Relaxed structures from a DFT study of Sn on In's site at the P core of the 90° Shockley partial in InP (F-43m)

They can include metastable forms and reference structures, such as a clean host or a free molecule. Learned potentials proposed many of the starting structures, and made any amorphous part.

The defect in the dipole's cell (In287P288Sn, charge -1), relaxed in r2SCAN:
576
Lattice="20.4103 -20.5032 0.021 22.9027 20.5032 -0.0398 0 0 16.707" pbc="T T T"
P 11.418 -10.667 0.024
P 21.146 -7.265 0.002
In 8.954 -6.367 0.015
In 30.714 -6.406 0.007
P 8.852 -3.812 0.013
P 23.702 -3.841 -0.002
P 30.787 -3.841 0.001
In 3.962 -2.977 0.001
In 18.933 -2.995 0
P 19.353 -0.461 -0.006
In 8.181 0.408 0.033
P 36.874 2.937 -0.003
P 22.073 2.985 -0.004
P 29.358 3.028 0.019
In 17.379 3.888 -0.004
In 24.491 3.862 0.004
P 17.447 6.43 -0.001
P 24.602 6.42 -0.001
In 19.836 7.276 -0.008
In 27.021 7.272 0.01
In 34.305 7.25 -0.004
P 19.847 9.826 -0.01
P 27.055 9.833 -0.005
In 15.04 10.642 0.001
In 22.24 10.692 -0.016
In 29.476 10.684 0.007
P 14.996 13.193 0.022
P 22.185 13.249 -0.031
P 29.443 13.248 -0.018
In 24.587 14.106 -0.029
P 3.528 -0.44 0.063
In 31.851 3.792 0.135
P 31.877 6.372 0.051
In 33.196 -3.06 0.19
In 14.54 0.588 0.197
P 33.929 -0.602 0.906
In 12.05 0.595 1.461
P 36.003 -0.627 1.742
P 12.754 -3.721 1.929
In 12.676 -6.299 2.031
P 30.01 -0.475 2.045
In 40.841 0.445 2.029
P 11.422 3.039 2.01
In 6.752 3.897 2.03
In 13.785 3.94 2.043
In 9.066 7.283 2.026
P 20.834 16.64 2.034
In 23.22 17.511 2.037
P 22.837 20.057 2.041
P 17.621 -17.508 2.088
In 20.031 -16.65 2.093
P 19.913 -14.095 2.093
P 27.083 -14.059 2.065
In 15.027 -13.271 2.098
In 22.32 -13.241 2.09
P 15.038 -10.69 2.094
P 22.291 -10.685 2.088
P 29.451 -10.678 2.072
In 31.861 -9.893 2.076
In 10.218 -9.763 2.119
In 17.466 -9.828 2.094
In 24.69 -9.819 2.087
P 31.847 -7.357 2.076
P 17.522 -7.262 2.1
P 24.729 -7.265 2.086
P 10.234 -7.176 2.103
In 19.95 -6.41 2.093
In 27.13 -6.417 2.082
P 20.102 -3.851 2.101
P 27.232 -3.86 2.08
P 5.223 -3.816 2.101
In 36.509 -3.143 2.075
In 22.528 -2.975 2.087
In 29.626 -3.021 2.087
In 7.646 -2.914 2.139
In 15.282 -2.934 2.061
P 15.9 -0.447 2.119
P 22.891 -0.429 2.092
In 4.778 0.431 2.128
In 18.274 0.412 2.112
In 25.311 0.455 2.057
P 4.389 2.978 2.069
P 18.511 2.967 2.081
P 25.696 2.999 2.092
In 35.535 3.715 2.083
In 20.902 3.845 2.09
In 28.147 3.86 2.123
P 35.505 6.315 2.072
P 21.011 6.403 2.082
P 28.234 6.422 2.108
P 13.84 6.474 2.074
In 30.675 7.247 2.146
In 16.245 7.261 2.078
In 23.409 7.278 2.089
P 16.245 9.807 2.082
P 23.442 9.838 2.076
P 30.707 9.828 2.102
In 18.636 10.658 2.075
In 25.85 10.701 2.082
P 18.586 13.21 2.062
P 25.815 13.262 2.064
In 20.97 14.085 2.057
In 28.231 14.127 2.074
In 34.231 -6.536 2.17
P 34.156 -3.999 2.328
P 7.233 -0.376 2.251
P 33.024 2.884 2.264
In 32.332 0.412 2.648
P 12.311 -0.421 3.853
P 39.569 -0.44 4.05
In 37.086 0.42 3.978
In 11.643 -2.886 4.088
In 1.128 0.432 4.147
In 28.825 0.426 4.095
P 14.919 2.966 4.117
P 7.871 3.105 4.14
In 39.281 3.833 4.13
In 10.263 3.938 4.11
P 10.255 6.479 4.116
P 22.18 13.232 4.143
In 24.578 14.095 4.148
P 24.439 16.65 4.129
In 19.638 17.523 4.113
P 21.224 -17.519 4.18
In 23.624 -16.661 4.182
P 16.275 -14.108 4.181
P 23.506 -14.107 4.179
In 18.695 -13.251 4.179
In 25.901 -13.25 4.171
P 11.422 -10.684 4.198
P 18.68 -10.69 4.178
P 25.857 -10.699 4.173
In 28.255 -9.87 4.166
In 13.836 -9.772 4.174
In 21.094 -9.834 4.176
P 21.147 -7.275 4.176
P 28.254 -7.329 4.172
P 13.864 -7.187 4.152
In 30.667 -6.588 4.174
In 16.316 -6.371 4.185
In 23.554 -6.404 4.173
In 9.032 -6.237 4.195
P 30.636 -4.065 4.16
P 37.707 -3.914 4.169
P 16.435 -3.808 4.194
P 23.695 -3.848 4.175
P 9.065 -3.631 4.198
In 3.938 -2.989 4.178
In 18.905 -2.975 4.187
In 26.102 -2.984 4.172
P 3.533 -0.447 4.172
P 26.434 -0.435 4.161
In 14.707 0.395 4.193
In 21.763 0.435 4.211
P 22.082 2.985 4.179
P 29.351 2.952 4.215
P 36.845 2.965 4.151
In 17.312 3.815 4.156
In 24.499 3.863 4.18
P 17.414 6.37 4.157
P 24.614 6.426 4.177
In 19.805 7.241 4.165
In 34.309 7.229 4.171
In 12.653 7.286 4.162
In 27.031 7.296 4.192
P 12.642 9.825 4.162
P 19.834 9.796 4.155
P 27.079 9.863 4.174
In 15.053 10.606 4.181
In 22.226 10.675 4.161
In 29.505 10.733 4.183
P 15.031 13.143 4.209
P 29.51 13.316 4.16
In 17.397 14.035 4.158
P 19.341 -0.441 4.25
P 31.878 6.348 4.253
In 32.932 -3.13 4.429
In 8.353 0.587 4.381
In 31.85 3.765 4.356
P 32.251 -0.645 5.12
In 10.838 0.585 5.652
P 30.189 -0.632 5.99
P 36.132 -0.515 6.117
In 40.812 0.429 6.145
In 36.51 -3.062 6.241
P 11.426 3.033 6.174
In 13.817 3.85 6.221
P 13.832 6.405 6.233
In 16.236 7.211 6.247
In 9.066 7.275 6.218
P 16.259 9.751 6.246
In 18.642 10.633 6.244
P 18.608 13.182 6.227
P 25.8 13.249 6.24
In 20.979 14.09 6.228
In 28.216 14.107 6.24
P 20.844 16.648 6.2
In 23.226 17.523 6.215
P 22.846 20.072 6.192
P 17.594 -17.521 6.263
In 20.012 -16.665 6.267
P 19.901 -14.106 6.27
P 27.081 -14.067 6.273
In 22.31 -13.253 6.268
In 15.068 -13.231 6.271
P 15.055 -10.662 6.258
P 22.281 -10.694 6.268
P 29.453 -10.682 6.257
In 31.858 -9.88 6.28
In 10.219 -9.772 6.285
In 17.482 -9.819 6.266
In 24.68 -9.829 6.259
P 17.537 -7.259 6.259
P 24.716 -7.275 6.265
P 31.848 -7.341 6.285
P 10.232 -7.184 6.279
In 34.244 -6.543 6.314
In 19.963 -6.409 6.265
In 27.12 -6.447 6.267
In 12.673 -6.305 6.264
P 20.118 -3.854 6.263
P 27.205 -3.894 6.271
P 5.199 -3.843 6.26
P 12.74 -3.72 6.269
In 29.605 -3.131 6.254
In 22.545 -2.979 6.272
In 7.611 -2.921 6.263
In 15.248 -2.919 6.303
P 6.985 -0.434 6.314
P 22.953 -0.439 6.281
In 4.616 0.424 6.297
In 18.102 0.426 6.318
In 25.364 0.456 6.282
P 4.378 2.982 6.257
P 18.479 2.97 6.256
P 25.691 3.004 6.275
In 20.884 3.839 6.258
In 35.633 3.825 6.289
In 6.752 3.886 6.256
In 28.135 3.851 6.28
P 20.997 6.4 6.258
P 28.233 6.414 6.28
P 35.555 6.392 6.26
In 23.399 7.271 6.259
In 30.67 7.252 6.326
P 23.432 9.831 6.252
P 30.704 9.831 6.277
In 25.841 10.691 6.258
P 34.196 -4.003 6.418
P 15.644 -0.381 6.42
P 33.217 2.919 6.445
In 33.848 0.432 6.819
P 10.567 -0.44 8.028
In 37.344 0.378 8.171
In 25.894 -13.2 8.345
P 25.877 -10.651 8.348
In 28.282 -9.815 8.342
P 13.897 -7.235 8.329
P 37.723 -3.955 8.297
P 16.487 -3.848 8.347
In 11.269 -2.907 8.26
P 19.355 -0.457 8.348
P 39.742 -0.461 8.276
P 26.66 -0.431 8.291
In 21.758 0.439 8.339
In 29.164 0.421 8.266
P 7.927 2.979 8.323
P 22.07 2.988 8.349
P 29.4 2.969 8.343
P 14.997 3.1 8.334
In 39.278 3.84 8.328
In 10.288 3.89 8.274
In 17.374 3.891 8.35
P 10.249 6.436 8.3
P 17.441 6.432 8.349
In 12.651 7.241 8.321
In 19.829 7.278 8.347
P 12.646 9.78 8.333
P 19.841 9.828 8.345
P 27.052 9.83 8.35
In 15.062 10.553 8.333
In 22.234 10.695 8.34
P 15.053 13.082 8.331
P 29.44 13.246 8.337
P 22.182 13.252 8.326
In 17.409 14.003 8.311
In 24.584 14.109 8.328
P 24.452 16.665 8.31
In 19.652 17.488 8.298
P 21.213 -17.522 8.357
In 23.61 -16.659 8.361
P 16.278 -14.1 8.364
P 23.51 -14.099 8.356
In 18.698 -13.243 8.362
P 11.418 -10.677 8.378
P 18.68 -10.681 8.359
In 13.843 -9.807 8.354
In 21.096 -9.825 8.358
P 21.15 -7.264 8.359
P 28.316 -7.263 8.354
In 8.951 -6.368 8.369
In 16.338 -6.401 8.351
In 23.563 -6.397 8.359
In 30.72 -6.427 8.371
P 30.799 -3.864 8.377
P 8.85 -3.813 8.367
P 23.721 -3.837 8.362
In 3.961 -2.977 8.357
In 18.934 -2.992 8.354
In 26.138 -2.961 8.368
P 3.525 -0.44 8.42
In 1.098 0.426 8.357
In 8.178 0.404 8.387
P 36.869 2.917 8.36
In 24.488 3.866 8.356
P 31.889 6.328 8.407
P 24.598 6.423 8.353
In 34.305 7.238 8.355
In 27.019 7.268 8.366
In 29.474 10.683 8.363
In 31.891 3.732 8.513
In 33.228 -3.128 8.606
In 14.534 0.589 8.552
P 33.923 -0.641 9.233
In 12.046 0.592 9.817
P 35.993 -0.688 10.077
P 12.753 -3.722 10.281
P 17.62 -17.512 10.444
In 20.029 -16.651 10.448
P 19.914 -14.096 10.447
P 27.078 -14.061 10.419
In 22.321 -13.24 10.445
P 15.039 -10.693 10.448
P 22.296 -10.683 10.442
P 29.443 -10.685 10.427
In 31.85 -9.906 10.438
In 17.466 -9.829 10.449
In 24.696 -9.816 10.443
P 31.851 -7.374 10.437
P 24.741 -7.262 10.444
In 19.952 -6.408 10.447
In 27.144 -6.413 10.444
In 12.674 -6.3 10.383
In 36.519 -3.211 10.395
In 22.534 -2.97 10.439
In 15.281 -2.933 10.412
P 30.076 -0.496 10.445
P 22.937 -0.428 10.418
In 25.378 0.446 10.358
In 40.828 0.439 10.397
P 4.387 2.977 10.423
P 11.419 3.036 10.367
P 18.506 2.974 10.437
P 25.71 2.994 10.429
In 35.518 3.7 10.449
In 6.75 3.896 10.384
In 13.782 3.936 10.4
In 20.898 3.851 10.442
P 35.508 6.305 10.428
P 21.004 6.408 10.437
P 28.244 6.395 10.444
P 13.839 6.468 10.431
In 16.247 7.247 10.441
In 9.061 7.278 10.382
In 23.404 7.28 10.442
P 16.248 9.788 10.45
P 23.436 9.84 10.431
P 30.708 9.816 10.45
In 18.633 10.657 10.434
In 25.846 10.701 10.436
P 18.585 13.208 10.427
P 25.811 13.262 10.42
In 20.967 14.085 10.417
In 28.228 14.127 10.428
P 20.835 16.64 10.4
In 23.219 17.513 10.398
P 22.829 20.058 10.401
In 15.026 -13.276 10.454
In 10.216 -9.766 10.47
P 17.523 -7.262 10.453
P 10.233 -7.178 10.455
In 34.278 -6.692 10.46
P 27.274 -3.859 10.454
P 5.22 -3.815 10.457
P 20.107 -3.848 10.453
In 29.679 -3.031 10.494
In 7.644 -2.915 10.493
P 15.899 -0.446 10.47
In 4.777 0.431 10.484
In 18.272 0.418 10.463
In 28.17 3.824 10.451
In 30.683 7.231 10.491
P 34.236 -4.208 10.625
P 7.231 -0.377 10.606
P 33.051 2.789 10.637
In 32.439 0.252 11.188
P 12.313 -0.422 12.208
In 37.028 0.394 12.334
In 11.644 -2.887 12.441
P 39.535 -0.441 12.412
In 28.801 0.441 12.447
P 21.229 -17.515 12.534
In 23.629 -16.652 12.536
P 16.275 -14.113 12.535
P 23.517 -14.095 12.532
In 18.695 -13.252 12.533
In 25.912 -13.229 12.525
P 11.422 -10.681 12.549
P 18.682 -10.691 12.531
P 25.884 -10.672 12.527
In 13.836 -9.771 12.525
In 21.096 -9.833 12.53
In 28.284 -9.819 12.52
P 21.15 -7.275 12.529
P 28.326 -7.268 12.525
P 13.864 -7.185 12.504
In 30.742 -6.456 12.525
In 16.315 -6.369 12.536
In 23.557 -6.402 12.527
In 9.031 -6.238 12.546
P 30.886 -3.913 12.54
P 37.693 -3.906 12.536
P 16.433 -3.806 12.544
P 23.698 -3.847 12.526
In 3.936 -2.989 12.535
In 18.902 -2.972 12.533
In 26.107 -2.984 12.527
P 3.532 -0.447 12.527
P 26.415 -0.434 12.499
In 1.127 0.436 12.503
In 14.71 0.395 12.547
In 21.781 0.434 12.535
P 14.92 2.967 12.473
P 22.088 2.985 12.523
P 36.842 2.952 12.508
P 7.871 3.105 12.495
In 17.311 3.82 12.517
In 39.274 3.826 12.484
In 10.262 3.938 12.465
In 24.507 3.855 12.52
P 17.41 6.377 12.529
P 24.617 6.42 12.522
P 10.255 6.479 12.471
In 19.803 7.244 12.525
In 34.308 7.232 12.518
In 12.653 7.284 12.519
In 27.037 7.283 12.527
P 12.643 9.821 12.52
P 19.828 9.8 12.518
P 27.081 9.853 12.518
In 22.222 10.676 12.519
In 29.505 10.731 12.528
P 22.174 13.233 12.505
P 29.51 13.314 12.509
In 17.386 14.043 12.519
In 24.574 14.095 12.505
P 24.435 16.65 12.489
In 19.623 17.525 12.472
P 9.065 -3.631 12.551
Sn 33.208 -2.736 12.58
P 19.353 -0.44 12.59
P 29.357 2.959 12.564
P 31.883 6.338 12.598
In 15.059 10.59 12.554
P 15.034 13.12 12.576
In 8.355 0.587 12.734
In 31.869 3.747 12.688
P 31.977 -0.593 13.733
In 10.84 0.587 14.005
P 29.928 -0.499 14.535
P 36.056 -0.491 14.495
In 40.802 0.428 14.494
P 11.428 3.035 14.528
P 22.839 20.074 14.544
P 17.597 -17.519 14.615
In 20.014 -16.662 14.619
P 19.905 -14.104 14.623
P 27.084 -14.06 14.626
In 15.074 -13.219 14.622
In 22.314 -13.248 14.621
P 15.058 -10.653 14.61
P 22.288 -10.689 14.62
P 29.455 -10.671 14.61
In 31.857 -9.861 14.626
In 10.219 -9.768 14.635
In 17.485 -9.815 14.617
In 24.688 -9.821 14.61
P 17.536 -7.257 14.61
P 24.729 -7.268 14.614
P 31.846 -7.322 14.636
P 10.233 -7.18 14.631
In 34.227 -6.492 14.645
In 19.961 -6.408 14.615
In 27.134 -6.431 14.608
In 12.674 -6.302 14.617
P 20.109 -3.854 14.611
P 27.241 -3.882 14.612
P 5.201 -3.845 14.613
P 12.742 -3.718 14.623
In 22.533 -2.98 14.615
In 29.636 -3.05 14.574
In 36.474 -3.044 14.604
In 7.612 -2.921 14.617
P 22.931 -0.44 14.623
In 4.619 0.426 14.648
In 25.333 0.463 14.618
P 4.38 2.985 14.61
P 18.485 2.968 14.609
P 25.689 3.006 14.622
In 20.891 3.834 14.608
In 6.754 3.892 14.609
In 13.82 3.852 14.576
In 28.131 3.863 14.624
In 35.641 3.852 14.637
P 13.835 6.408 14.589
P 21.003 6.395 14.609
P 28.231 6.425 14.626
P 35.562 6.414 14.61
In 16.233 7.231 14.62
In 9.067 7.286 14.57
In 23.406 7.264 14.609
P 16.249 9.777 14.64
P 23.436 9.825 14.603
P 30.704 9.838 14.623
In 18.636 10.644 14.607
In 25.846 10.684 14.605
P 18.593 13.195 14.596
P 25.803 13.244 14.591
In 20.968 14.093 14.588
In 28.218 14.105 14.591
P 20.829 16.652 14.562
In 23.215 17.524 14.572
P 34.135 -3.946 14.685
In 15.249 -2.918 14.655
P 6.987 -0.434 14.668
In 18.114 0.424 14.664
In 30.668 7.261 14.66
P 15.653 -0.381 14.771
P 33.223 2.986 14.812
In 33.758 0.486 15.192
P 10.57 -0.438 16.381
In 37.335 0.398 16.503
In 11.271 -2.905 16.613
P 39.729 -0.454 16.628
In 10.291 3.897 16.626
P 21.215 -17.521 16.709
In 23.612 -16.657 16.714
P 16.28 -14.093 16.715
P 23.513 -14.097 16.71
In 18.701 -13.24 16.714
In 25.896 -13.196 16.699
P 18.68 -10.678 16.711
P 25.88 -10.647 16.702
In 13.845 -9.802 16.707
In 21.096 -9.825 16.708
In 28.285 -9.808 16.696
P 28.315 -7.255 16.703
P 13.897 -7.232 16.682
In 16.338 -6.4 16.704
In 23.557 -6.4 16.704
P 37.68 -3.928 16.672
P 16.486 -3.847 16.701
In 26.112 -2.964 16.694
P 26.514 -0.42 16.691
In 1.102 0.427 16.704
In 21.753 0.437 16.693
In 28.939 0.508 16.678
P 7.931 2.984 16.675
P 15.001 3.1 16.688
In 39.285 3.849 16.679
P 10.254 6.445 16.65
In 12.656 7.255 16.672
P 12.648 9.797 16.678
In 17.386 14.028 16.674
P 24.454 16.662 16.659
In 19.626 17.494 16.654
